DFT results

| formula | system | method | remark | O K-edge absorption cross section at the 1st of 2 peaks [Mb] | O K-edge XAS intensity at the top of peak 2 of 2 (as a cross section) [Mb] |
|---|---|---|---|---|---|
| amorphous InGaZnO4 | O atom (neighbours Zn at 1.95 Å (which has 4 O), Zn at 1.97 Å (4 O), In at 2.14 Å (6 O), In at 2.28 Å (6 O)), defect-free, quenched sample 2, 1 eV broadening, energy scale calibrated to ZnO's measured peak | r2SCAN with half a core hole | not checked against measurements; a learned potential made the glass | 0.73 | 1.26 |